With transition-state theory on ωB97M(2)//PBE0-D3(BJ), we obtain for the gas-phase reaction Sb(OMe)3 + H2O → Sb(OH)(OMe)2 + MeOH (remark: not checked against measurements; the barrier from the reactants' complex may be much higher) a log10 of the reaction frequency per molecule (s⁻¹) in 100 Pa of co-reactant at 200 °C of -2.8, a log10 of the reaction frequency per molecule (s⁻¹) in 100 Pa of co-reactant at 300 °C of -2.0 and a log10 of the reaction frequency per molecule (s⁻¹) in 100 Pa of co-reactant at 400 °C of -1.4.

With transition-state theory on optB88-vdW//r²SCAN+rVV10, we obtain for the reaction O-H* + MoF6 → O-MoF5* + HF on disordered RuO2 adlayer on Ru(0001) with surface OH coverage of 3.8 per nm² (model of native RuOx on Ru) (1.57 nm² cell, gas at 10 Pa) (remark: r2SCAN+rVV10 missed its lab check on sticking probabilities; a higher saddle may lie on the way; a structure isn't fully relaxed; its electronic state is in doubt; one patch of a glass that a learned potential made; the reference surface relaxed to a lower form) a base-10 logarithm of the per-site net rate in s⁻¹ at 150 °C, assuming no competing reactions of 4.2, a base-10 logarithm of the per-site net rate in s⁻¹ at 250 °C, assuming no competing reactions of 4.2, a base-10 logarithm of the per-site net rate in s⁻¹ at 350 °C, assuming no competing reactions of 4.2 and a base-10 logarithm of the per-site net rate in s⁻¹ at 450 °C, assuming no competing reactions of 4.1.

Calculations on a substrate-free ZrO2 film with a thickness of 8 cation layers, cut parallel to the (110) plane of the polar Pca21 crystal (polar axis c, with 3 HCl taken up on each face per 37 Å² cell) with LDA on r²SCAN+rVV10 geometries (remark: not checked against measurements; sensitive to the arrangement of H) yield an unsigned vacuum potential jump ΔV_vac between opposite faces of 0.01 eV.

With ωB97M-V//ωB97X-D3(BJ), we obtain for gaseous CH2CH2OH (remark: not checked against measurements) an adiabatic electron affinity (EA_a) of 0.64 eV.

Calculations on YRu2Si2 [I4/mmm] (r2SCAN structure) with HSE06 + Boltzmann transport with a constant mean free path (remark: the same calculation in r2SCAN missed its lab check) yield an ordinary low-field Hall coefficient R_H for B ∥ a at 295 K (negative for electrons) of 2.27 ×10⁻¹⁰ m³/C, an ordinary Hall coefficient R_0 in the low-field limit (T = 295 K, H ∥ c, negative for electrons) of 0.512 ×10⁻¹⁰ m³/C and an orientation-averaged normal Hall coefficient at 295 K (low field, negative for n-type conduction) of 1.68 ×10⁻¹⁰ m³/C.

Calculations on WOF3 [P212121, #19] with optB88-vdW//rev-vdW-DF2 (remark: not checked against measurements; open d shells are described poorly without a U) yield a formation enthalpy at 298 K in the harmonic approximation, referenced to solid W, O2 gas at 1 bar and F2 gas at 1 bar of -2.607 eV atom⁻¹.

Calculations on an isolated pair of neutral Rh and Cd atoms (lowest electronic state found, relative to the separate atoms) with scalar-relativistic Hartree-Fock (remark: not checked against measurements) yield an interaction energy ΔE_int at 1.4 Å of 46.45 eV, an interaction energy ΔE_int at 1.5 Å of 31.55 eV, an interaction energy ΔE_int at 1.6 Å of 21.24 eV, an interaction energy ΔE_int at 1.8 Å of 9.857 eV, an interaction energy ΔE_int at 2 Å of 4.351 eV and an interaction energy ΔE_int at 2.2 Å of 1.812 eV.

With HISS, we obtain for interstitial O in amorphous In-Zn oxide (In:Zn = 5:1) (at a site where it rests at charge 0 as a peroxide ion, with O bonded to In at 2.26 Å, In at 2.33 Å, and O bonded to Zn at 2.06 Å, In at 2.29 Å, In at 2.36 Å) (remark: a learned potential made the glass; not checked against measurements, and a related check on crystals missed; one site in one model) a (2-/0) charge transition level below the CBM of 0.86 eV and a (2-/0) charge transition level above the VBM of 1.77 eV.

With TASK, we obtain for O interstitial near the amorphous Al2O3/amorphous InGaZnO4 interface (0.5 Å into the amorphous InGaZnO4 from interface 1, bonded to 1 O at charge +2, bonded to 2 Ga + 1 Zn at charge -2) (remark: one site in one model; shallow levels aren't counted; includes a wider rearrangement of the stack; the defect moves or rebonds away from this site) a stable charge state at the VBM of amorphous InGaZnO4 of 2 e and a defect charge state with the Fermi level at the conduction band edge of amorphous InGaZnO4 of -2 e.

With r²SCAN on HSE06 geometries, we obtain for substitutional Pt on the Ga site (Pt_Ga) in indium gallium zinc oxide [P2/m, #10] (Ga and Zn ordered in rows, charge 0, spin 1/2, about Cs symmetry, nucleus: O with 2 Ga at 1.88 to 2.15 Å and 2 Zn at 1.99 Å, 3.61 Å from the atom with the most spin) (remark: in a test radical the isotropic part was over 25% off the all-electron value) an isotropic part of the ¹⁷O hyperfine tensor of -11.2 MHz and an anisotropic ¹⁷O hyperfine coupling constant b (A∥ = a + 2b) of -1.57 MHz.

Calculations on interstitial molecular O2 in amorphous gallium zinc oxide (Ga:Zn = 1:2) (at a site beside a void where it rests at charge 0 as a triplet O2 molecule, with O bonded to no metal, and O bonded to no metal) with DD-PBE0 (remark: a learned potential made the glass; not checked against measurements, and a related check on crystals missed; one site in one model; includes a lasting rearrangement of the glass) yield a (2-/0) charge transition level below the CBM of 1.10 eV, a (-/0) charge transition level below the CBM of 1.23 eV and a (2-/-) charge transition level below the CBM of 0.98 eV.

With PBE0-D3(BJ)//ωB97X-D3(BJ), we obtain for gaseous TeH(CF3) (name: hydrido(trifluoromethyl)tellurium) (remark: not checked against measurements) a vertical ionization potential of 9.32 eV, a first adiabatic ionization energy of 9.13 eV, an adiabatic electron affinity (EA_a) of 0.71 eV and an anion vertical detachment energy of 1.91 eV.

Calculations on the vacancy-B pair (v_N–B_Si) in β-trisilicon tetranitride [P63/m, #176] (charge +1, spin 1/2, on the N site with 3 Si at a mean 1.73 Å, about Cs symmetry, nucleus: N with 3 Si at 1.70 to 1.75 Å, 1.7 Å from the atom with the most spin, mean of 2 alike) with r²SCAN on HSE06 geometries (remark: this charge is never the stable one; in a test radical the isotropic part was over 25% off the all-electron value) yield a ¹⁴N isotropic hyperfine coupling constant of 8.46 MHz and a dipolar hyperfine coupling T of ¹⁴N (A∥ = A_iso + 2T) of 2.05 MHz.

Calculations on the reaction Ru(tmm)(CO)3 → Ru(tmm)(CO)2* + CO (Ru(tmm)(CO)3 = tricarbonyl(trimethylenemethane)ruthenium) on a-SiO2 in the dried state (surface concentration of free OH: 1.4/nm²) with Si sites that are strained and exposed (1.45 nm² cell, gas at 10 Pa) with transition-state theory on r²SCAN+rVV10 (remark: this method missed its lab check on sticking probabilities; a lower path may exist; one patch of a glass that a learned potential made; the slab has a lower form; with estimated vibrations) yield a base-10 logarithm of the per-site net rate in s⁻¹ at 150 °C, assuming no competing reactions of -15.1, a base-10 logarithm of the per-site net rate in s⁻¹ at 250 °C, assuming no competing reactions of -12.4, a base-10 logarithm of the per-site net rate in s⁻¹ at 350 °C, assuming no competing reactions of -10.5 and a base-10 logarithm of the per-site net rate in s⁻¹ at 450 °C, assuming no competing reactions of -9.2.

Calculations on Sc replacing Si at the coherent twin interface with (111) twin plane in elemental silicon [Fd-3m, #227] (charge -1, relative to its site in the bulk) with PBEsol on rescaled r²SCAN geometries (VASP) (remark: not checked against measurements; a lower structure may be missing) yield a site energy ΔE in a hexagonal (ABA) stacking environment, 1.2 Å from the central plane of the planar defect of -0.028 eV and a site energy at 2.0 Å from the fault center (cubic stacking) of -0.358 eV.

With PBEsol with spin–orbit coupling + Landauer transport, we obtain for the Σ3(441)/(225)[1-10] asymmetric tilt GB in bcc W (remark: the same calculation in r2SCAN missed its lab check) a RA product of 1.66 fΩ m², a mean electron reflectivity seen from the (441) grain of 55.6 %, a mean electron reflectivity seen from the (225) grain of 57.0 % and an area-normalised Landauer conductance, G/A of 0.3393 ×10¹⁵ S/m².

Calculations on interstitial Ar (Ar_i) in β-gallia [C2/m, #12] with HSE06 (remark: the carriers may be the host's own; a lower state may be missing; the guest may have taken a host atom's site; the host's gap may be too narrow; this method missed its lab check) yield a (0/2+) charge transition level above the VBM of 2.19 eV and a (0/2+) charge transition level below the CBM of 2.04 eV.

With r²SCAN ΔSCF on r²SCAN+rVV10 geometries, we obtain for an S atom (in F4S, which has no bond to the surface; bonded to 4 F) of reacted SF6 (split into F4S (with no bond to the surface) and 2 × F (on Ti)) on TiN(111), with a full layer of O in the places of the next N, and H on one O in three (coverage 1.08 per nm²) (remark: its lab check passed, but had no case like this; an idealized termination; other products may be lower; a charge-transfer final state, so the main line may lie higher) a S 2p3/2 core-level binding energy relative to E_F (calibrated against one experimental peak) of 168.41 eV.

Calculations on a single gas-phase pair of neutral F and Sr atoms (lowest electronic state found, head-on collision, by centre-of-mass energy) with scalar-relativistic Hartree-Fock (remark: not checked against measurements) yield a r_min at 1 eV of 1.546 Å, a r_min at 3 eV of 1.480 Å, a r_min at 10 eV of 1.328 Å, a r_min at 30 eV of 1.113 Å, a r_min at 100 eV of 0.869 Å and a r_min at 300 eV of 0.664 Å.

Calculations on the reaction [C2H3O2]* + HfCl4 → Cl* + [C2H3O2]HfCl3* at a full inhibitor layer of acetic acid (bound by AcOH + OH* → C2H3O2* + H2O; 5.4 per nm²) on non-crystalline Al2O3 with 7.2 surface OH groups per square nanometer (1.11 nm² cell) with optB88-vdW//r²SCAN+rVV10 (remark: not checked against measurements; one patch of a glass that a learned potential made; the reference layer relaxed to a lower form; the slab has a lower form) yield a saddle-point energy relative to the isolated reactants of 0.31 eV, an activation barrier from the adsorbed state of 2.06 eV and an energy change of reaction from isolated reactants to adsorbed products of 0.31 eV.

With LDA, we obtain for ZrO2 in the antipolar Pbca structure with a cation-site Ce doping level of 9.38% (stress-free, one quasi-random Zr29Ce3O64 cell) (remark: not checked against measurements) an E − E_Pca2_1 of -7.4 meV per formula unit.

With ωB97X-D3(BJ), we obtain for gaseous PbI3⁺ (singlet, rearranged, cation of: lead triiodide) a shortest Pb–I distance of 2.677 Å.

Calculations on an O atom (bonded to 4 Zn; 3.38 Å from the defect) at interstitial H (charge +1; as a hydroxyl; nearest metals Ga at 2.3 Å, Zn at 2.6 Å, Ga at 2.7 Å, Zn at 2.9 Å and Zn at 3.1 Å) in amorphous Ga-Zn oxide (Ga:Zn = 1:5) with r²SCAN (remark: such values missed their lab check; a learned potential made the glass) yield a ¹⁷O NMR quadrupolar coupling parameter C_Q of -1.58 MHz and a quadrupole asymmetry parameter η of 0.83.

With r²SCAN, we obtain for an O atom (bonded to 3 In; 2.52 Å from the defect) at an O vacancy holding one H (charge -1; as H on metal; the missing O was bonded to 4 In; nearest metals In at 1.8 Å, In at 2.0 Å, In at 2.6 Å, In at 2.8 Å and In at 3.4 Å) in amorphous phase of In-Ga-Zn-O with 4:1:1 cation stoichiometry (remark: not checked against measurements; a learned potential made the glass; it may ionize in a larger cell; metals trap two of the electrons, and in HSE06 such forms are almost never as stable as charge +1; without the cell's charged background, about 0.2 eV higher per unit of positive charge; with the core hole its sign may differ) an initial-state contribution to the O 1s binding energy shift from the average over O atoms in the defect-free film of -0.54 eV and an O 1s BE shift (initial state only, same atom, defective minus pristine) of -0.08 eV.